Simulation summary

Crystal & Space group & Case & Functional & Remark & Surface formation energy [J/m^2] \\
\hline
tetragonal BaAl$_2$ & P4/nmm & (0 0 1) slab & r²SCAN & - & 0.23 \\
PdCu2 & P-3m1 & (01-11) surface & GGA-PBE & - & 1.25 \\
tetragonal Y$_2$RuIn & P4/mmm & (0 0 1) slab & r2SCAN+rVV10 & - & 1.24 \\
trigonal Cs$_2$Pd$_7$Sb$_2$ & P321 & (0001) slab & r2SCAN+rVV10 & - & 0.13 \\
cubic Zr$_2$ReOs & Fm-3m & (3 1 1) slab, a different cut & r²SCAN & - & 2.94 \\
marcasite OsN$_2$ & - & (1 1 1) slab & r²SCAN & - & 1.80 \\
C40 CrSi$_2$ & P6$_2$22 & (11-20) slab, nonmagnetic calculation & r²SCAN & may be polar & 2.29 \\
orthorhombic BaTaAsO$_5$ & Pnma & (0 0 1) slab & r²SCAN & - & 0.31 \\
hexagonal HfPt$_3$ & P6$_3$/mmc & (0001) slab & r²SCAN & - & 1.80 \\
YAu & Cmcm & (111) surface & r2SCAN+rVV10 & - & 1.25 \\
cubic Pt$_2$ZrIn & Fm-3m & (3 3 1) slab & r²SCAN & - & 1.34 \\
LaNCl & C2/m & (001) surface & r2SCAN+rVV10 & - & 0.22 \\
trigonal Li$_2$ThN$_2$ & P-3m1 & (10-12) slab & r2SCAN+rVV10 & - & 1.15 \\
orthorhombic Ba$_2$BiSb$_2$ & Immm & (1 1 0) slab & GGA-PBE & - & 0.31 \\
tetragonal La$_2$RuTl & P4/mmm & (0 0 1) slab & r2SCAN+rVV10 & - & 1.10 \\
Y2HgSe4 & P-3m1 & (01-11) surface & r2SCAN+rVV10 & may be polar & 0.55 \\